According to HSE06+rVV10 on r²SCAN+rVV10 geometries, one W atom on a free-standing 1H-MoSe2 sheet with an isolated Mo vacancy (adsorption site, 80-atom periodic sheet) has a highest filled level relative to the vacuum (on the atom's side) of -5.80 eV and a lowest empty level relative to the vacuum (on the atom's side) of -3.87 eV.
According to r²SCAN+rVV10, one Mg atom on free-standing monolayer 1H-MoTe2 with one Te vacancy in the upper face (where it lands from above, in a periodic sheet of 62 atoms) has a highest filled level relative to the vacuum (on the atom's side) of -4.82 eV and a lowest empty level relative to the vacuum (on the atom's side) of -3.95 eV.